DFT results

| Crystal | Space group | Theory | Bulk modulus [GPa] | lab value |
|---|---|---|---|---|
| Hg7 S5 Te2 | R3m, #160 | PET-MAD-S 1.6 (machine-learned potential) | 48 | - |
| Y2ZrN3 | P-3m1 | HSE12s | 211 | - |
| Li2 Rb1 Sb2 Sc1 | P-3m1, #164 | SG4 | 29 | - |
| La3Y3Al2C2 | Fmmm | DFT (PBEsol) | 68 | - |
| Cr7 Ta1 | I4/mmm, #139 | DFT (PBEsol) | 265 | - |
| Mg2GeO4 (magnesium orthogermanate) | I-42d, #122 | rigid-ion Morse (force field) | 104 | Mg2GeO4 (phase not stated): bulk modulus 179 GPa |
| Bi1 O6 Pb1 Pt1 | P312, #149 | BLYP | 68 | - |
| Al2 As4 In3 Sb1 | R3m, #160 | DFT (PBEsol) | 57 | - |
| Ca2 Ga1 Ge1 | Amm2, #38 | DFT (PBEsol) | 47 | - |
| Au1 Nb4 | Fmmm, #69 | PET-OMAD-S (machine-learned potential) | 161 | - |
| KGaO2 | Pna21 | HISS | 72 | - |
| Ag1 Al2 Au1 S4 | I-4, #82 | PBEsol+D3 | 86 | - |
| La4 S3 Sn1 | I4/mmm, #139 | HSE06 hybrid DFT | 70 | - |
| Mn2 Si1 W1 | Ama2, #40 | DFT (PBEsol) | 281 | - |
| Al2 Cd1 Ga2 O8 Zn1 | C2/m, #12 | MACE-MPA-0 (machine-learned potential) | 178 | - |
| Mg2Zn3Se3Te2 | R3m | DFT (PBEsol) | 50 | - |
| Cu1 Hf1 Mo1 Ti1 | F-43m, #216 | PET-OMat-S (machine-learned potential) | 143 | - |
| Ta4 W5 | P-3m1, #164 | EAM (force field) | 249 | - |
| Ag2 As2 Hf1 | P-3m1, #164 | PET-OMat-S (machine-learned potential) | 91 | - |
| V2ZnCu | P4mm | DFT (PBEsol) | 161 | - |
| Fe1 Ni1 Si8 | Cmmm, #65 | SevenNet-0 (machine-learned potential) | 93 | - |
| Cu1 Mo2 Nb1 | P4/mmm, #123 | DFT (PBEsol) | 225 | - |
| Ge1 Si3 Sn2 Sr4 | Cm, #8 | DFT (PBEsol) | 47 | - |
| Au1 Ga1 Zr1 | P6_3/mmc, #194 | PET-OMat-S (machine-learned potential) | 116 | - |